Simulation summary

| Crystal | Method | Remark | Result |
|---|---|---|---|
| orthorhombic PdS2(001) with an orthorhombic Pd3Te2(010) overlayer | r²SCAN+rVV10 with HSE06 band edges | this method failed a lab check: a barrier's change between two metals on one substrate | electron barrier 0.322 eV; hole barrier 0.584 eV |
| tetragonal PrOCl(001) with a hexagonal Nb2AlC(0001) overlayer | r²SCAN+rVV10 with HSE06 band edges | this method failed a lab check: a barrier's change between two metals on one substrate; 4f levels left out | electron barrier 1.64 eV; hole barrier 4.25 eV |
| rhombohedral GeTe(11-20) with a face-centered cubic Pb(110) overlayer | r²SCAN+rVV10 with HSE06 band edges | this method failed a lab check: a barrier's change between two metals on one substrate | electron barrier 0.471 eV |
| rhombohedral MoS2(0001) with a hexagonal La(0001) overlayer | r²SCAN+rVV10 with HSE06 band edges | this method failed a lab check: a barrier's change between two metals on one substrate | electron barrier 0.479 eV; hole barrier 0.932 eV |
| hexagonal GaN(10-10) with a tetragonal MoO2(100) overlayer | r²SCAN+rVV10 with HSE06 band edges | this method failed a lab check: a barrier's change between two metals on one substrate | electron barrier 1.92 eV; hole barrier 1.27 eV |
| t-HfO2(001) with a cubic TaC(100) overlayer | r²SCAN+rVV10 with HSE06 band edges | this method failed a lab check: a barrier's change between two metals on one substrate | electron barrier 1.55 eV; hole barrier 4.76 eV |
| orthorhombic AlInN2(100) [wurtzite (11-20)] with a cubic TmMg(110) overlayer | r²SCAN+rVV10 with HSE06 band edges | this method failed a lab check: a barrier's change between two metals on one substrate; 4f levels left out | electron barrier 0.203 eV; hole barrier 2.31 eV |
| CoAl(110) coating on LiCl(110) | r²SCAN+rVV10 with HSE06 band edges | - | electron barrier 3.60 eV |
| cubic AlAs(100) with a cubic ScAl3(100) overlayer, lattice match 2 | r²SCAN+rVV10 with HSE06 band edges | this method failed a lab check: a barrier's change between two metals on one substrate | electron barrier 1.13 eV; hole barrier 0.852 eV |
| Mg(0001)–single-layer Sb2Te3 interface | r²SCAN+rVV10 with HSE06 band edges | this method failed a lab check: a barrier's change between two contacts, against spectra | electron barrier -0.417 eV; hole barrier 1.15 eV |
| trigonal SrMg2Bi2(0001) with a tetragonal Mo5Si3(110) overlayer | r²SCAN+rVV10 with HSE06 band edges | this method failed a lab check: a barrier's change between two metals on one substrate | electron barrier 0.543 eV |
| TiAl(101) coating on LaAlO3(10−10) | r²SCAN+rVV10 with HSE06 band edges | - | electron barrier 1.31 eV |